DFT results

## LuBi2O4Br [P4/mmm]
DFT (r2SCAN) results
per-axis rms displacement of Lu atoms from equilibrium at 298 K: 0.077 angstrom
per-axis rms displacement of Bi atoms from equilibrium at 298 K: 0.074 angstrom
per-axis rms displacement of O atoms from equilibrium at 298 K: 0.085 angstrom
per-axis rms displacement of Br atoms from equilibrium at 298 K: 0.119 angstrom

## wurtzite ZnS
DFT (r2SCAN) results
per-axis rms displacement of Zn atoms from equilibrium at 298 K: 0.102 angstrom
per-axis rms displacement of S atoms from equilibrium at 298 K: 0.089 angstrom

## NaScSi2O6 [C2/c]
DFT (r2SCAN) results
per-axis rms displacement of Na atoms from equilibrium at 298 K: 0.124 angstrom
per-axis rms displacement of Sc atoms from equilibrium at 298 K: 0.066 angstrom
per-axis rms displacement of Si atoms from equilibrium at 298 K: 0.064 angstrom
per-axis rms displacement of O atoms from equilibrium at 298 K: 0.083 angstrom

## Co2LaB2 [I4/mmm]
DFT (r2SCAN) results
per-axis rms displacement of La atoms from equilibrium at 298 K: 0.077 angstrom
per-axis rms displacement of Co atoms from equilibrium at 298 K: 0.059 angstrom
per-axis rms displacement of B atoms from equilibrium at 298 K: 0.075 angstrom

## AuK2AsS4 [P21/m]
r²SCAN+rVV10 results
per-axis rms displacement of K atoms from equilibrium at 298 K: 0.178 angstrom
per-axis rms displacement of Au atoms from equilibrium at 298 K: 0.160 angstrom
per-axis rms displacement of As atoms from equilibrium at 298 K: 0.126 angstrom
per-axis rms displacement of S atoms from equilibrium at 298 K: 0.167 angstrom

## Pr2O2Se [P-3m1]
DFT (r2SCAN) results
per-axis rms displacement of Pr atoms from equilibrium at 298 K: 0.068 angstrom
per-axis rms displacement of O atoms from equilibrium at 298 K: 0.080 angstrom
per-axis rms displacement of Se atoms from equilibrium at 298 K: 0.078 angstrom

## CdTbCsSe3 [Cmcm]
r²SCAN+rVV10 results
per-axis rms displacement of Cs atoms from equilibrium at 298 K: 0.155 angstrom
per-axis rms displacement of Tb atoms from equilibrium at 298 K: 0.104 angstrom
per-axis rms displacement of Cd atoms from equilibrium at 298 K: 0.120 angstrom
per-axis rms displacement of Se atoms from equilibrium at 298 K: 0.109 angstrom

## MnP-type PdSi [Pnma]
DFT (r2SCAN) results
per-axis rms displacement of Pd atoms from equilibrium at 298 K: 0.073 angstrom
per-axis rms displacement of Si atoms from equilibrium at 298 K: 0.075 angstrom

## CrBiCa2O6 [Cmc21]
r²SCAN+U results
per-axis rms displacement of Ca atoms from equilibrium at 298 K: 0.097 angstrom
per-axis rms displacement of Bi atoms from equilibrium at 298 K: 0.082 angstrom
per-axis rms displacement of Cr atoms from equilibrium at 298 K: 0.082 angstrom
per-axis rms displacement of O atoms from equilibrium at 298 K: 0.103 angstrom

## Al2Ba3Si2 [Immm]
DFT (r2SCAN) results
per-axis rms displacement of Ba atoms from equilibrium at 298 K: 0.110 angstrom
per-axis rms displacement of Al atoms from equilibrium at 298 K: 0.104 angstrom
per-axis rms displacement of Si atoms from equilibrium at 298 K: 0.107 angstrom

## CuCaAs2O7 [P21/c]
DFT (r2SCAN) results
per-axis rms displacement of Ca atoms from equilibrium at 298 K: 0.094 angstrom
per-axis rms displacement of Cu atoms from equilibrium at 298 K: 0.083 angstrom
per-axis rms displacement of As atoms from equilibrium at 298 K: 0.074 angstrom
per-axis rms displacement of O atoms from equilibrium at 298 K: 0.102 angstrom

## SnRbSe2S [P-1]
r²SCAN+rVV10 results
per-axis rms displacement of Rb atoms from equilibrium at 298 K: 0.192 angstrom
per-axis rms displacement of Sn atoms from equilibrium at 298 K: 0.136 angstrom
per-axis rms displacement of Se atoms from equilibrium at 298 K: 0.161 angstrom
per-axis rms displacement of S atoms from equilibrium at 298 K: 0.149 angstrom

## Ta2AlO6 [P42/mnm]
DFT (r2SCAN) results
per-axis rms displacement of Al atoms from equilibrium at 298 K: 0.059 angstrom
per-axis rms displacement of Ta atoms from equilibrium at 298 K: 0.054 angstrom
per-axis rms displacement of O atoms from equilibrium at 298 K: 0.068 angstrom

## Ti7Ga2O6 [C2/m]
DFT (r2SCAN) results
per-axis rms displacement of Ga atoms from equilibrium at 298 K: 0.068 angstrom
per-axis rms displacement of Ti atoms from equilibrium at 298 K: 0.063 angstrom
per-axis rms displacement of O atoms from equilibrium at 298 K: 0.067 angstrom

## Ni4ZrHf2As4 [Pm]
DFT (r2SCAN) results
per-axis rms displacement of Hf atoms from equilibrium at 298 K: 0.066 angstrom
per-axis rms displacement of Zr atoms from equilibrium at 298 K: 0.065 angstrom
per-axis rms displacement of Ni atoms from equilibrium at 298 K: 0.080 angstrom
per-axis rms displacement of As atoms from equilibrium at 298 K: 0.070 angstrom

## AgInSe2O8 [C2/m]
DFT (r2SCAN) results
per-axis rms displacement of Ag atoms from equilibrium at 298 K: 0.162 angstrom
per-axis rms displacement of In atoms from equilibrium at 298 K: 0.100 angstrom
per-axis rms displacement of Se atoms from equilibrium at 298 K: 0.098 angstrom
per-axis rms displacement of O atoms from equilibrium at 298 K: 0.135 angstrom